crystal & symmetry & system & functional & surface energy [J/m²] \\
\hline
Bi1 Na1 O2(001) slab & C2/c & t_film = 7.2 Å & PET-OMAD-S+D3(BJ) (machine-learned potential) & 0.7 \\